Computed values

formula, space group, case, method, remark, relaxed cleavage energy (sum over both faces) [J/m²]
Mo, Im-3m, "cleavage through a sheet of In on Mo sites in the (100) plane, 2.52 In per nm² or 1 per 4 primitive cells of the plane, neutral cell, cut between atomic planes 1.58 Å apart", r2SCAN+rVV10 on r2SCAN geometries, not checked against measurements; r2SCAN probably overstates the clean faces' magnetism, 6.28